Computed values

Within MACE-MPA-0 (machine-learned potential), Sr2RuSnO6 (space group I4/m) (-1% biaxial strain in the (100) plane) (remark: not the ground state) is found to have an energy relative to the unstrained cell of 2.002 meV/atom and a mean in-plane stress, positive in tension of -2.451 GPa.
Within PBEsol, ζ′-Au₅Sn (+0.8% (101̄0) biaxial strain) (remark: doubtful) is found to have an energy relative to the unstrained cell of 0.860 meV/atom.
NaNbO₃ (space group R3m, No. 160) (under +4.5% shear between [11̄00] and [112̄0]) was studied in PET-OMat-S (machine-learned potential), where its energy relative to the unstrained cell equals 4.311 meV/atom and its shear stress equals 2.312 GPa.
FeCoGa₂ (space group P4/mmm, No. 123) (under uniaxial strain of -2.4% in the [110] direction) was studied in MACE-MPA-0 (machine-learned potential), where its energy relative to the unstrained cell equals 3.366 meV/atom and its uniaxial stress, positive in tension equals -3.455 GPa.
antiperovskite Ca3SnO (space group Pm-3m) (-1.5% biaxial strain in the (001) plane) was studied in PBE, where its energy relative to the unstrained cell equals 3.784 meV/atom and its mean in-plane stress, positive in tension equals -1.895 GPa.
Within MACE-MPA-0 (machine-learned potential), PbSi₅C₃Ge₃ (space group P3m1, No. 156) (under uniaxial strain of +2.25% in the [11̄00] direction) is found to have an energy relative to the unstrained cell of 2.483 meV/atom and a uniaxial stress, positive in tension of 2.073 GPa.
Within SevenNet-l3i5 (machine-learned potential), GeSnO₄ (space group Cmmm, No. 65) (under uniaxial strain of +1.5% in the [010] direction) is found to have an energy relative to the unstrained cell of 2.694 meV/atom and a uniaxial stress, positive in tension of 4.996 GPa.
Within PBEsol, CaMgAsI (space group Pmm2, No. 25) (+3% equibiaxial strain in (001), other strain components zero) is found to have an energy relative to the unstrained cell of 11.02 meV/atom and a mean in-plane stress, positive in tension of 1.581 GPa.
Ba3TaTi2O9 (space group P4/mmm) (+1.12% shear strain between [100] and [001]) was studied in r2SCAN, where its energy relative to the unstrained cell equals 0.586 meV/atom and its shear stress equals 1.259 GPa.
Within PBEsol, TiSiC2 (space group P3m1) (-0.8% biaxial strain in the (11-20) plane) is found to have an energy relative to the unstrained cell of 1.586 meV/atom and a mean in-plane stress, positive in tension of -2.338 GPa.
Within PBE, BiFeO₃ (space group R3c, No. 161) (+0.5% (0001) biaxial strain) (remark: not the ground state; doubtful) is found to have an energy relative to the unstrained cell of 0.509 meV/atom and a mean in-plane stress, positive in tension of 1.085 GPa.
Within PET-OMAD-S (machine-learned potential), A-type La₂O₃ (+0.8% (0001) biaxial strain) (remark: doubtful: it relaxed to a cell whose proportions differ from the given one's by over 8%) is found to have an energy relative to the unstrained cell of 2.313 meV/atom and a mean in-plane stress, positive in tension of 2.734 GPa.